Simulation summary

## one Cl atom replacing one O atom in amorphous In-Ga-Zn oxide (In:Ga:Zn atomic ratio 1:1:2), O site, original bond lengths In–O 2.04 Å, Zn–O 2.07 Å, Zn–O 2.10 Å, In–O 2.17 Å
HISS results
remark: a learned potential made the glass; not checked against measurements; one site in one model; one of its charges may have a lower form; includes a lasting rearrangement of the glass
(-/+) level's depth below the conduction band minimum: -0.26 eV

## oxygen interstitial (O_i) in amorphous Ga-Zn oxide with Ga:Zn = 1:2, at a site where it rests at charge 0 as a peroxide ion, with O bonded to Zn at 1.97 Å, Zn at 2.04 Å, Zn at 2.20 Å, and O bonded to Zn at 2.01 Å, Ga at 2.20 Å, Zn at 2.50 Å
HSE06 (relaxed in HSE06) results
remark: a learned potential made the glass; not checked against measurements, and a related check on crystals missed; one site in one model
(2-/-) level's depth below the conduction band minimum: 1.58 eV
(2-/0) level relative to the valence band maximum: 1.72 eV
(2-/-) level relative to the valence band maximum: 1.25 eV

## a-In-Ga-Zn-O (In:Ga:Zn = 2:3:1) containing an O_i defect, where the defect of charge 0 is a peroxide species, first O coordinated to Ga at 1.97 Å and In at 2.33 and 2.57 Å, second to In at 2.28 and 2.43 Å
HSE06 (relaxed in HSE06) results
remark: a learned potential made the glass; not checked against measurements, and a related check on crystals missed; the RPA puts such levels lower in energy; one site in one model
(2-/0) level's depth below the conduction band minimum: 1.23 eV

## an O vacancy in amorphous In-Zn oxide (In:Zn = 1:2), 156-atom sample no. 5
HISS results
remark: a learned potential made the glass; not checked against measurements
(+2/0) charge transition level below the conduction band minimum, between the most stable site of each charge state: -0.17 eV

## tellurium-I, Mo_i center
DFT-HSE06 results
remark: an unsure finite-size correction; a lower state may be missing; spin-orbit coupling matters here, and is left out; less sure for a partly filled d or f shell; a charge may not be stable; this method missed its lab check
(+/2+) level's depth below the conduction band minimum: 0.36 eV
(0/+) level's depth below the conduction band minimum: 0.24 eV

## self-trapped holes (a peroxide at charge +2) in amorphous InGaZnO4 (cooled at 270 K/ps), on atoms within a few Å of an O site at the VBM, initial bond lengths O–Zn 1.94, 1.99, 2.00 Å and O–In 2.22 Å
DFT-HSE06 results
remark: a learned potential made the glass; not checked against measurements, and a related check on crystals missed; one site in one model
(0/2+) level's depth below the conduction band minimum: 1.28 eV
(0/2+) level relative to the valence band maximum: 1.32 eV

## interstitial O in amorphous In-Ga oxide (In:Ga = 1:5), at a site where it rests at charge 0 as a peroxide ion, with O bonded to Ga at 1.97 Å, Ga at 2.01 Å, and O bonded to Ga at 1.92 Å, Ga at 2.02 Å
DD-PBE0 results
remark: a learned potential made the glass; not checked against measurements, and a related check on crystals missed; a single hole may be bound too weakly; one site in one model; includes a lasting rearrangement of the glass; a lower form of another sort isn't counted
(2-/-) level's depth below the conduction band minimum: 2.95 eV
(2-/-) level relative to the valence band maximum: 1.27 eV